Calculated properties

| Crystal | Case | Theory | Remark | ε(0/-1) − E_VBM, Si0.75Ge0.25 [eV] |
|---|---|---|---|---|
| interstitial H near the SiO2/Si0.75Ge0.25(001) interface, with the Si0.75Ge0.25 strained to Si | amorphous SiO2 layer, 5.6 Å away from interface 1, bonded to 1 oxygen when the charge is +1 and to 1 silicon when it is -1 | HISS | one site in one model; a metastable level in HSE06; its depth differs with its charge; the same calculation in HSE06 missed its lab check | 0.40 |